Calculations on monoclinic Zr<sub>3</sub>VS<sub>8</sub> (P2/m, #10) with LDA (VWN) yield a theoretical E<sub>g</sub> of 0.00 eV.
Calculations on alpha-Ga2O3 (R-3c) (+2% biaxial strain in the (0001) plane) with GW (G0W0@PBE) yield a theoretical E<sub>g</sub> of 4.03 eV. When unstrained Ga2O3 (α, corundum, R-3c) is measured, the band gap is 5.1 eV.